Task: estimate the rev-vdW-DF2 result for CH2 on the (110) surface of molybdenum precovered with 7.1 CH3 species per nm² (in-plane cell area 1.12 nm²) (remark: the layer rearranges into a higher form than its reference, and a lower one may exist).
Answer: shortest bond from adsorbate C to surface Mo 2.19 Å, shortest bond from adsorbate H to surface Mo 1.94 Å and longest C-H bond length within the adsorbate 1.17 Å